{"compound": "a-SiBCN containing 8 at.% H (Si₂₈B₂₄N₅₄C₈H₁₀ cell)", "system": "one N2 molecule, at one cell's lowest site, centred 3.14 Å from the nearest atom of the undisturbed glass, closest contact N to H 2.78 Å, at rest", "method": "r2SCAN+rVV10", "remark": "the glass is a bond-switching model; for the intact gas, which may also react with the glass", "Bader charge of the molecule [e]": -0.03, "bond length in the molecule [Å]": 1.113, "largest displacement of an atom of the glass [Å]": 0.02, "strain energy of the glass [eV]": 0.00}
{"compound": "amorphous In-Ga-Zn-O (In:Ga:Zn = 1:3:6)", "system": "H atom (neighbours Zn at 1.67 Å (which has 3 O), In at 1.91 Å (5 O); nearest O at 2.54 and 2.81 Å) at interstitial H (charge -1; as H on metal; nearest metals Zn at 1.7 Å, In at 1.9 Å, Zn at 2.8 Å, Zn at 2.9 Å and Zn at 3.2 Å)", "method": "HSE06 on r2SCAN geometries", "remark": "such values missed their lab check, which had only other elements; a learned potential made the glass; usually not the lowest form at this charge", "quadrupole coupling C_Q of ²H [MHz]": 0.067, "field-gradient asymmetry η": 0.21}
{"compound": "O/Pt(111) (single adatom)", "method": "r2SCAN+rVV10", "remark": "the program warned about an electronic state", "distance to the nearest Pt atom (at its lowest site) [Å]": 2.03, "height above the clean surface's outermost atom (at its lowest site) [Å]": 1.13, "Bader charge (at its lowest site) [e]": -0.75, "magnitude of its Hirshfeld spin moment (at its lowest site) [μB]": 0.00, "energy in the hcp hollow less that in the fcc hollow [eV]": 0.526}
{"compound": "O–H bond scission in adsorbed OH on Rh(211) with an O precoverage of 7.5 × 10^14 cm⁻²", "system": "1.07 nm² cell", "method": "harmonic transition-state theory on r2SCAN+rVV10//rev-vdW-DF2", "remark": "the same calculation in rev-vdW-DF2 missed its lab check on clean surfaces' barriers; the slab's lower magnetic state isn't used", "log10 of the forward rate constant in s⁻¹ (200 °C)": 0.7, "log10 of the forward rate constant in s⁻¹ (300 °C)": 2.9, "log10 of the forward rate constant in s⁻¹ (400 °C)": 4.4, "log10 of the backward rate constant in s⁻¹ (300 °C, per site at unit coverages)": 9.9}
{"compound": "low-density non-crystalline InGaZnO₄ (mass density 5.53 g/cm³)", "system": "O atom (bonded to 3 Ga at 1.84 to 2.06 Å), defect-free, quenched sample 5", "method": "r²SCAN", "remark": "such values missed their lab check; a learned potential made the glass", "quadrupole coupling C_Q of ¹⁷O [MHz]": 4.78, "field-gradient asymmetry η": 0.87}
{"compound": "an In vacancy with added H near the interface of amorphous HfO2 on amorphous In2O3", "system": "3.0 Å into the amorphous In2O3 from interface 1", "method": "HSE06", "remark": "one site in one model; its depth differs with its charge", "net spin moment (charge state +2) [μB]": 2, "length of the H atom's shortest bond, to O (charge state +2) [Å]": 0.967, "intrinsic atomic orbital (IAO) charge of the H atom (charge state +2) [e]": 0.37, "largest Hirshfeld spin of one atom, on O (charge state +2) [μB]": 0.97}
{"compound": "bare (101) surface of anatase TiO₂", "system": "etch step Br2(g) → Br (on 1 O) + Br (on 1 Ti) (Br2 breaking its Br-Br bond), 1.16 nm² cell", "method": "r2SCAN+rVV10", "remark": "so low a frequency is only rough", "lower bound on the transition state's imaginary frequency [cm-1]": 79}
{"compound": "wurtzite GaN with Lu on 8.33% of the cation sites", "system": "(0001) film at -1% biaxial strain, one quasi-random Ga44Lu4N48 cell, single domain", "method": "r2SCAN+rVV10", "clamped-ion piezoelectric constant e33 [C/m²]": -0.90, "internal-strain part of the piezoelectric constant e33 [C/m²]": 1.76, "clamped-ion elastic constant C33 [GPa]": 446}
{"compound": "amorphous SiO₂ surface bearing 4.1 OH groups per nm²", "system": "reaction O-H* + HfCl4 → O-HfCl3* + HCl (first ligand exchange), 1.45 nm² cell", "method": "transition-state theory on rev-vdW-DF2//r2SCAN+rVV10", "remark": "r2SCAN+rVV10 missed its lab check on barriers; one patch of a glass that a learned potential made; the products lie above the transition state; the reference surface relaxed to a lower form", "log10 of the rate of crossing the barrier in s⁻¹ (from the gas at 1 Torr, per free site, 300 °C)": 4.3, "log10 of the rate of crossing the barrier in s⁻¹ (from the gas at 1 Torr, per free site, 400 °C)": 3.7, "log10 of the rate constant of crossing the barrier in s⁻¹ (from the adsorbed state, 100 °C)": 6.0, "log10 of the rate constant of crossing the barrier in s⁻¹ (from the adsorbed state, 200 °C)": 7.4, "log10 of the rate constant of crossing the barrier in s⁻¹ (from the adsorbed state, 300 °C)": 8.3, "log10 of the rate constant of crossing the barrier in s⁻¹ (from the adsorbed state, 400 °C)": 8.9}
{"compound": "KHg₂", "space_group": "Imma, #74", "system": "r2SCAN structure, axes a < b < c", "method": "r²SCAN", "ballistic conductance per area (across the (111) plane) [×10¹⁵ S/m²]": 0.416}
{"compound": "gaseous AlBrI2", "system": "name: bromodiiodoaluminium", "method": "r2SCAN-D4//ωB97X-D3(BJ)", "adiabatic ionization energy [eV]": 9.31}
{"compound": "[LaF₄(H₂O)₃]⁻ dissolved in water", "system": "distorted pentagonal bipyramidal, singlet", "method": "B3LYP-D4/C-PCM with no outer waters", "highest harmonic wavenumber [cm-1]": 3818}
{"compound": "freestanding Hf₀.₅Zr₀.₅O₂ membrane with (101) faces and 4 cation layers, derived from the polar oIII polymorph (Pca2_1)", "system": "polar axis c, Hf and Zr in alternate planes, bare", "method": "r2SCAN+rVV10", "remark": "not checked against measurements", "spacing between cation layers 1 and 2 (counted from the polarization's positive face) [Å]": 1.324, "spacing between cation layers 2 and 3 (counted from the polarization's positive face) [Å]": 2.130, "spacing between cation layers 3 and 4 (counted from the polarization's positive face) [Å]": 1.525}
{"compound": "α-Al2O3", "space_group": "R-3c", "system": "interstitial Cu, charge 0, spin 1/2, about C1 symmetry, nucleus: O with 4 Al at 1.89 to 2.03 Å and 1 Cu at 2.33 Å, 3.7 Å from the atom with the most spin", "method": "HSE06", "remark": "this charge is never the stable one", "net p spin on the atom (in its PAW sphere) [electrons]": 0.006}
{"compound": "freestanding HfO₂ membrane with (011) faces and 8 cation layers, derived from the polar oIII polymorph (Pca2_1)", "system": "polar axis c, at +3% biaxial strain, with 1 × (OH⁻ added on the positive face and H⁺ added on the negative face) per 39 Å² cell", "method": "one-shot HSE06 on r2SCAN+rVV10 orbitals and geometries", "remark": "not checked against measurements; sensitive to the arrangement of H; the k-mesh can miss a band edge", "ionisation energy (polarization's positive face) [eV]": 7.75, "ionisation energy (polarization's negative face) [eV]": 5.95, "electron affinity (polarization's positive face) [eV]": 3.07, "electron affinity (polarization's negative face) [eV]": 1.26, "calculated band gap (counting any surface states) [eV]": 4.7}
{"compound": "reaction Rh(C2H4)2(Cp)* → Rh(C2H4)(Cp)* + C2H4* on Si-terminated MnP-type RhSi(011) (axes b < a < c)", "method": "harmonic transition-state theory on RPBE//rev-vdW-DF2", "log10 of the backward rate constant in s⁻¹ (300 °C, per site at unit coverages)": -2.6, "log10 of the reaction probability per collision from the gas (300 °C)": -11.9}